cubic Sm3Os4Ge13 (space group Pm-3n, #223) / r2SCAN meta-GGA / states at the Fermi level per eV per atom of its element (Sm 5d) 0.33 / states at the Fermi level per eV per atom of its element (Os 5d) 0.57 / states at the Fermi level per eV per atom of its element (Ge 4s) 0.032 / states at the Fermi level per eV per atom of its element (Ge 4p) 0.28
rhombohedral Ba2Pt6GaAs (space group R-3m, #166) / r2SCAN meta-GGA / states at the Fermi level per eV per atom of its element (Ba 5d) 0.17 / states at the Fermi level per eV per atom of its element (Pt 5d) 0.45 / states at the Fermi level per eV per atom of its element (Ga 4s) 0.011 / states at the Fermi level per eV per atom of its element (Ga 4p) 0.15 / states at the Fermi level per eV per atom of its element (As 4s) 0.009 / states at the Fermi level per eV per atom of its element (As 4p) 0.40
monoclinic NaMnI4 (space group C2/m, #12) / r2SCAN+U+rVV10 / states at the Fermi level per eV per atom of its element (Mn 3d) 0.19 / states at the Fermi level per eV per atom of its element (I 5p) 0.56
triclinic AgTaTe4 (space group P-1, #2) / r2SCAN+rVV10 / states at the Fermi level per eV per atom of its element (Ag 4d) 0.054 / states at the Fermi level per eV per atom of its element (Ta 5d) 0.16 / states at the Fermi level per eV per atom of its element (Te 5s) 0.009 / states at the Fermi level per eV per atom of its element (Te 5p) 0.21
tetragonal VRu2Pd (space group P4/mmm, #123) / r2SCAN meta-GGA / states at the Fermi level per eV per atom of its element (V 3d) 0.72 / states at the Fermi level per eV per atom of its element (Ru 4d) 0.97 / states at the Fermi level per eV per atom of its element (Pd 4d) 0.24
tetragonal SrPd2Al2 (space group P4/nmm, #129) / r2SCAN meta-GGA / states at the Fermi level per eV per atom of its element (Sr 4d) 0.48 / states at the Fermi level per eV per atom of its element (Pd 4d) 0.21 / states at the Fermi level per eV per atom of its element (Al 3p) 0.59
orthorhombic Mg2AuZn3 (space group Fmmm, #69) / r2SCAN meta-GGA / states at the Fermi level per eV per atom of its element (Au 5d) 0.039 / states at the Fermi level per eV per atom of its element (Zn 3d) 0.004
monoclinic Zr4CoPdAs2 (space group Pm, #6) / r2SCAN meta-GGA / states at the Fermi level per eV per atom of its element (Zr 4d) 0.74 / states at the Fermi level per eV per atom of its element (Co 3d) 0.55 / states at the Fermi level per eV per atom of its element (Pd 4d) 0.18 / states at the Fermi level per eV per atom of its element (As 4s) 0.011 / states at the Fermi level per eV per atom of its element (As 4p) 0.093
tetragonal Ba8Bi5Se (space group I-4, #82) / r2SCAN+rVV10 / states at the Fermi level per eV per atom of its element (Ba 5d) 0.26 / states at the Fermi level per eV per atom of its element (Bi 6s) 0.005 / states at the Fermi level per eV per atom of its element (Bi 6p) 1.28 / states at the Fermi level per eV per atom of its element (Se 4p) 0.058
Sr4Ga3Al (space group Pmm2) / r2SCAN meta-GGA / states at the Fermi level per eV per atom of its element (Sr 4d) 0.58 / states at the Fermi level per eV per atom of its element (Ga 4s) 0.018 / states at the Fermi level per eV per atom of its element (Ga 4p) 0.89 / states at the Fermi level per eV per atom of its element (Al 3p) 0.85
orthorhombic La2Pt3Si (space group Pmm2, #25) / r2SCAN meta-GGA / states at the Fermi level per eV per atom of its element (La 5d) 0.56 / states at the Fermi level per eV per atom of its element (La 4f) 0.081 / states at the Fermi level per eV per atom of its element (Pt 5d) 0.23 / states at the Fermi level per eV per atom of its element (Si 3p) 0.71
orthorhombic HfRh6In5 (space group Cmmm, #65) / r2SCAN meta-GGA / states at the Fermi level per eV per atom of its element (Hf 5d) 0.25 / states at the Fermi level per eV per atom of its element (Rh 4d) 0.34 / states at the Fermi level per eV per atom of its element (In 5s) 0.025 / states at the Fermi level per eV per atom of its element (In 5p) 0.17
tetragonal Mg4Rh3Zn (space group I4/mmm, #139) / r2SCAN meta-GGA / states at the Fermi level per eV per atom of its element (Rh 4d) 0.27 / states at the Fermi level per eV per atom of its element (Zn 3d) 0.004
ZnMn2Te4 (space group Fd-3m) / r2SCAN+rVV10 / states at the Fermi level per eV per atom of its element (Zn 3d) 0.011 / states at the Fermi level per eV per atom of its element (Mn 3d) 0.23 / states at the Fermi level per eV per atom of its element (Te 5s) 0.012 / states at the Fermi level per eV per atom of its element (Te 5p) 0.49
rhombohedral La2Ir7 (space group R-3m, #166) / r2SCAN meta-GGA / states at the Fermi level per eV per atom of its element (La 5d) 0.27 / states at the Fermi level per eV per atom of its element (La 4f) 0.068 / states at the Fermi level per eV per atom of its element (Ir 5d) 0.94
Sr3Mg4Ge4 (space group Immm) / r2SCAN meta-GGA / states at the Fermi level per eV per atom of its element (Sr 4d) 0.14 / states at the Fermi level per eV per atom of its element (Ge 4s) 0.012 / states at the Fermi level per eV per atom of its element (Ge 4p) 0.11
tetragonal CaPd8Al4 (space group I4/mmm, #139) / r2SCAN meta-GGA / states at the Fermi level per eV per atom of its element (Ca 3d) 0.18 / states at the Fermi level per eV per atom of its element (Pd 4d) 0.19 / states at the Fermi level per eV per atom of its element (Al 3p) 0.34
tetragonal neodymium antimonide (space group P4/mmm, #123) / r2SCAN+rVV10 / states at the Fermi level per eV per atom of its element (Nd 5d) 0.38 / states at the Fermi level per eV per atom of its element (Sb 5s) 0.011 / states at the Fermi level per eV per atom of its element (Sb 5p) 0.16
hexagonal CaPd3Au2 (space group P6/mmm, #191) / r2SCAN meta-GGA / states at the Fermi level per eV per atom of its element (Ca 3d) 0.099 / states at the Fermi level per eV per atom of its element (Pd 4d) 0.56 / states at the Fermi level per eV per atom of its element (Au 5d) 0.12
La2AuGa (space group P21/m) / r2SCAN meta-GGA / states at the Fermi level per eV per atom of its element (La 5d) 0.84 / states at the Fermi level per eV per atom of its element (La 4f) 0.098 / states at the Fermi level per eV per atom of its element (Au 5d) 0.081 / states at the Fermi level per eV per atom of its element (Ga 4s) 0.027 / states at the Fermi level per eV per atom of its element (Ga 4p) 0.65
tetragonal Sr3Sn4Bi (space group I4/mcm, #140) / r2SCAN meta-GGA / states at the Fermi level per eV per atom of its element (Sr 4d) 0.29 / states at the Fermi level per eV per atom of its element (Sn 5s) 0.057 / states at the Fermi level per eV per atom of its element (Sn 5p) 0.41 / states at the Fermi level per eV per atom of its element (Bi 6s) 0.005 / states at the Fermi level per eV per atom of its element (Bi 6p) 1.47
orthorhombic NbPdAu (space group Pnma, #62) / r2SCAN meta-GGA / states at the Fermi level per eV per atom of its element (Nb 4d) 0.94 / states at the Fermi level per eV per atom of its element (Pd 4d) 0.24 / states at the Fermi level per eV per atom of its element (Au 5d) 0.11
In2Se (space group Pnnm) / r2SCAN+rVV10 / states at the Fermi level per eV per atom of its element (In 5s) 0.14 / states at the Fermi level per eV per atom of its element (In 5p) 0.23 / states at the Fermi level per eV per atom of its element (Se 4p) 0.19
CuZnCr4Te8 (space group F-43m) / r2SCAN+rVV10 / states at the Fermi level per eV per atom of its element (Cu 3d) 0.19 / states at the Fermi level per eV per atom of its element (Zn 3d) 0.009 / states at the Fermi level per eV per atom of its element (Cr 3d) 0.11 / states at the Fermi level per eV per atom of its element (Te 5s) 0.003 / states at the Fermi level per eV per atom of its element (Te 5p) 0.32
La8Co2Ru (space group C2/m) / r2SCAN meta-GGA / states at the Fermi level per eV per atom of its element (La 5d) 0.79 / states at the Fermi level per eV per atom of its element (La 4f) 0.077 / states at the Fermi level per eV per atom of its element (Co 3d) 0.32 / states at the Fermi level per eV per atom of its element (Ru 4d) 0.31
hexagonal AlTi2V2N3 (space group P63/mmc, #194) / r2SCAN meta-GGA / states at the Fermi level per eV per atom of its element (Al 3p) 0.12 / states at the Fermi level per eV per atom of its element (Ti 3d) 0.36 / states at the Fermi level per eV per atom of its element (V 3d) 0.45 / states at the Fermi level per eV per atom of its element (N 2p) 0.064
monoclinic YAu4Zn (space group C2/m, #12) / r2SCAN meta-GGA / states at the Fermi level per eV per atom of its element (Y 4d) 0.73 / states at the Fermi level per eV per atom of its element (Au 5d) 0.063 / states at the Fermi level per eV per atom of its element (Zn 3d) 0.008
monoclinic HfFeZn11 (space group C2/m, #12) / r2SCAN meta-GGA / states at the Fermi level per eV per atom of its element (Hf 5d) 0.85 / states at the Fermi level per eV per atom of its element (Fe 3d) 1.09 / states at the Fermi level per eV per atom of its element (Zn 3d) 0.008
trigonal Ta2NbTe4Se2 (space group P3m1, #156) / r2SCAN+rVV10 / states at the Fermi level per eV per atom of its element (Ta 5d) 0.76 / states at the Fermi level per eV per atom of its element (Nb 4d) 1.47 / states at the Fermi level per eV per atom of its element (Te 5s) 0.006 / states at the Fermi level per eV per atom of its element (Te 5p) 0.14 / states at the Fermi level per eV per atom of its element (Se 4p) 0.13
tetragonal Sr2Au4Zn3Si (space group P-4m2, #115) / r2SCAN meta-GGA / states at the Fermi level per eV per atom of its element (Sr 4d) 0.43 / states at the Fermi level per eV per atom of its element (Au 5d) 0.050 / states at the Fermi level per eV per atom of its element (Zn 3d) 0.005 / states at the Fermi level per eV per atom of its element (Si 3p) 0.28
Zr3SiC2 (space group P63/mmc) / r2SCAN meta-GGA / states at the Fermi level per eV per atom of its element (Zr 4d) 0.42 / states at the Fermi level per eV per atom of its element (Si 3p) 0.21 / states at the Fermi level per eV per atom of its element (C 2p) 0.068
tetragonal HoRu2P2 (space group I4/mmm, #139) / r2SCAN meta-GGA / states at the Fermi level per eV per atom of its element (Ho 5d) 0.41 / states at the Fermi level per eV per atom of its element (Ru 4d) 0.45 / states at the Fermi level per eV per atom of its element (P 3p) 0.13